DFT results

LAK on r2SCAN geometries run on amorphous InGaZnO4, Zn atom (bonded to 4 O; 2.99 Å from the defect) at an O vacancy holding one H (charge +1; as H on metal; the missing O was bonded to 2 In, 1 Ga and 1 Zn; nearest metals Ga at 1.7 Å, In at 2.4 Å, Zn at 2.6 Å, In at 2.8 Å and Zn at 3.2 Å) (remark: such values missed their lab check; a learned potential made the glass) finished: quadrupole coupling C_Q of ⁶⁷Zn = 18.0 MHz